Formula & Symmetry & Functional & Result \\
\hline
RbLuFeS$_3$ & #11 & r2SCAN+rVV10 & DOS-weighted average of E − E$_{VBM}$ over occupied Fe 3d states -3.60 eV; S 3p electron count per atom (filled states) 4.9; DOS-weighted average of E − E$_{VBM}$ over occupied S 3p states -3.37 eV \\
CsHSeO4 & P21/c & r2SCAN shifted to the HSE06 gap & energy at which direct absorption first reaches 1 per micrometre 6.59 eV; computed absorption onset relative to the band gap 0.62 eV; energy at which direct absorption first reaches 10 per micrometre 7.13 eV; optical absorption coefficient for vertical transitions at a wavelength of 589 nm 0.00 per μm; ideal solar conversion efficiency of a 0.5 micron thick PV cell without phonon-assisted absorption 0.0 % \\
MgHfZn$_{11}$ & #12 & r²SCAN & ε′(633 nm) 5.0; imaginary part of the dielectric function at 633 nm 38 \\
Cs$_2$RbMnH$_6$ & #139 & HSE & computed bandgap 0.89 eV \\
ordered NiIn$_{0.5}$Al$_{0.5}$ & #123 & r²SCAN & wavelength of the dip in R(λ) 640 nm; R$_{min}$ at the reflectivity dip 39 % \\
CaMgSn$_2$ & #123 & r²SCAN & computed band gap including spin-orbit coupling 0.00 eV \\
C$_{18}$H$_{24}$Cl$_2$N$_4$O$_2$ & #2 & r2SCAN+rVV10 & N 2p electron count per atom (filled states) 3.7; DOS-weighted average of E − E$_{VBM}$ over occupied N 2p states -6.29 eV; Cl 3p electron count per atom (filled states) 5.7; DOS-weighted average of E − E$_{VBM}$ over occupied Cl 3p states -0.78 eV \\
LiHoO$_2$ & #14 & r²SCAN & elastic constant C$_{11}$ 157 GPa; elastic constant C$_{12}$ 85.6 GPa; elastic constant C$_{13}$ 89.1 GPa; elastic constant C$_{22}$ 216 GPa; elastic constant C$_{23}$ 103 GPa; elastic constant C$_{33}$ 203 GPa \\
Au$_6$Zn$_6$Ga & #191 & r²SCAN & ε$_2$ at 0.5 eV excluding the intraband (Drude) term 132; ε$_2$ at 0.75 eV excluding the intraband (Drude) term 74; ε$_2$ at 1 eV excluding the intraband (Drude) term 55; ε$_2$ at 1.25 eV excluding the intraband (Drude) term 46; ε$_2$ at 1.5 eV excluding the intraband (Drude) term 33; ε$_2$ at 2 eV excluding the intraband (Drude) term 19 \\
Zr$_2$MnAl & #123 & r²SCAN & net magnetic moment μ 0.00 μ_B/atom \\
AsTeSe$_4$ & #12 & r2SCAN+rVV10 & orbital-resolved DOS at E$_F$ for As 4s (eV⁻¹ per As atom) 0.21; orbital-resolved DOS at E$_F$ for As 4p (eV⁻¹ per As atom) 0.032; orbital-resolved DOS at E$_F$ for Te 5s (eV⁻¹ per Te atom) 0.17; orbital-resolved DOS at E$_F$ for Te 5p (eV⁻¹ per Te atom) 0.046; orbital-resolved DOS at E$_F$ for Se 4p (eV⁻¹ per Se atom) 0.54 \\
Na$_2$ReO$_3$ & #193 & r²SCAN & nearest-neighbour bond length d(Re–O) 1.81 angstrom; nearest-neighbour bond length d(Na–O) 2.41 angstrom \\
CuSeO4 & P-1 & r²SCAN & conduction-band density-of-states effective mass 18 m₀; CB effective density of states at room temperature 1.9e+21 cm⁻³; splitting between the lowest CB and the next like-spin CB 0.00 eV; hole mass 5.7 m₀; m$_{dh}$* 4.6 m₀; effective DOS N$_v$ (T = 300 K) 2.4e+20 cm⁻³ \\
RbAgAc2F8 & Pmmm & r²SCAN & CBM effective mass 0.65 m₀ \\
Mg$_3$CuZn$_2$ & #63 & r²SCAN & Cu 3d electron count per atom (filled states) 9.8; copper 3d band centre (filled states only, Fermi level at zero) -3.42 eV; Zn 3d electron count per atom (filled states) 10; zinc 3d band centre (filled states only, Fermi level at zero) -7.62 eV \\
AuNbF$_{10}$ & #2 & r2SCAN+rVV10 & pressure coefficient of the band gap dE_g/dP -21.7 meV/GPa; computed band gap volume deformation potential 0.30 eV; computed a$_V$ (lowest direct gap) 0.25 eV; hydrostatic bulk modulus 13.9 GPa \\
RbLiF$_3$ & #14 & r2SCAN shifted to the HSE06 gap & computed absorption onset relative to the band gap 0.01 eV; energy at which direct absorption first reaches 10 per micrometre 2.69 eV; optical absorption coefficient for vertical transitions at a wavelength of 589 nm 0.00 per μm; ideal solar conversion efficiency of a 0.5 micron thick PV cell without phonon-assisted absorption 8.9 % \\
BaAuCmSe$_3$ & #63 & r2SCAN+rVV10 & CBM effective mass 1.10 m₀ \\
GdFe$_4$Al$_8$ & #139 & r²SCAN & DOS at E$_F$ 0.46 per eV per atom \\
Nb$_5$Mo$_4$Al & #123 & r²SCAN & color coordinate L* 82; CIE 1976 a* coordinate 0.00; CIELAB b* (+ yellow, − blue) 3; C*$_{ab}$ 3 \\
C$_{13}$H$_{15}$N$_3$O$_5$ & #2 & r2SCAN+rVV10 & C 2p electron count per atom (filled states) 2.6; DOS-weighted average of E − E$_{VBM}$ over occupied C 2p states -5.54 eV; H 1s electron count per atom (filled states) 0.6; DOS-weighted average of E − E$_{VBM}$ over occupied H 1s states -7.13 eV; O 2p electron count per atom (filled states) 4.8; DOS-weighted average of E − E$_{VBM}$ over occupied O 2p states -4.62 eV \\
Ca$_2$ZnGe$_2$O$_7$ & #113 & r²SCAN & bulk modulus B 88 GPa \\
Ca$_2$Ag$_2$Ge & #12 & r²SCAN & formation energy per atom -0.38 eV atom⁻¹ \\
Zr$_2$VPd & #123 & r²SCAN & ε$_2$ at 3 eV excluding the intraband (Drude) term 17; ε$_2$ at 5 eV excluding the intraband (Drude) term 9.6 \\